Formula	Symmetry	Case	Functional	Remark	V/N [Å3/atom]
D022 Al3Nb	-	-1.6% equibiaxial strain in (110)	MACE-MPA-0 (machine-learned potential)	-	15.0
TiMn2Ga	Fm-3m	+1.2% biaxial strain in the (001) plane	r²SCAN	doubtful	14.4
TiGeO4	I-4m2	-	SG4	-	11.0
tetragonal GaAuSe2	P42/m	-	r²SCAN	-	30.8
orthorhombic ordered Sc0.25Al0.75N	Amm2	at 20 gigapascals	r²SCAN	-	10.4
cubic RhTlRb2F6	Fm-3m	-	HSE06	-	19.4
rhombohedral In2Hf2N	R-3m	-	TM	-	18.3
cubic Al2Li	Fm-3m	-	LDA	-	16.9
trigonal NbHf2Zr3N6	P3m1	-	MACE-MPA-0 (machine-learned potential)	-	11.8
In3AlP3As	R3m	-	r²SCAN	-	25.0
rhombohedral Al8Ti3Y	R3m	-	LDA	-	16.4
SrAg2GaGe	I4mm	-	PBEsol	-	21.0